Computed values

Formula, Space group, Theory, Computed energy gap [eV]
Ta2V2GeSi, #99, HSEsol, 0.00